First-principles data

HSE06+D3(BJ) predicts that Te replacing I (site 3 of 6) in MgI2 (magnesium iodide) (space group No. 156) (1 out of 24) has a computed widest gap near the Fermi level of 3.107 eV, a computed gap between filled and empty levels of 0.000 eV, a net spin moment of the cell of 1 μB and a largest spin moment on one atom of 0.523 μB.
HISS gives Cu2ZnGeS2Te2 (space group No. 5) a computed widest gap near the Fermi level of 1.404 eV and a computed gap between filled and empty levels of 1.404 eV.
GGA-PBEsol predicts that a neutral vacancy on the S sublattice (site 3 of 4) in Cd4ZnS4Se (space group No. 8) (cell size N_atoms = 30) has a computed widest gap near the Fermi level of 1.263 eV and a computed gap between filled and empty levels of 1.263 eV.
HSE gives As replacing S in Cd2Hg2STe3 (space group No. 160) (1 out of 4) a computed widest gap near the Fermi level of 0.329 eV and a computed gap between filled and empty levels of 0.000 eV.
revM06 gives a neutral vacancy on the In sublattice (site 1 of 4) in In2GaP2As (space group No. 6) (cell size N_atoms = 24) (remark: doubtful: the moment doesn't fit the electron count, so bands are partly filled on this k-mesh) a computed widest gap near the Fermi level of 0.365 eV, a computed gap between filled and empty levels of 0.000 eV, a net spin moment of the cell of 1.499 μB and a largest spin moment on one atom of 0.342 μB.
HSE predicts that In5GaP2As4 (space group No. 156) has a computed widest gap near the Fermi level of 0.456 eV and a computed gap between filled and empty levels of 0.456 eV.
HSE06+D3(BJ) gives Sn substituting for Nb in NbVO5 (space group C2/m) (1 in 6) a computed widest gap near the Fermi level of 3.312 eV, a computed gap between filled and empty levels of 3.312 eV, a net spin moment of the cell of 1 μB and a largest spin moment on one atom of 0.550 μB.
HSE predicts that Se replacing W in sanmartinite (zinc tungstate) (1 out of 4) has a computed widest gap near the Fermi level of 3.766 eV and a computed gap between filled and empty levels of 3.766 eV.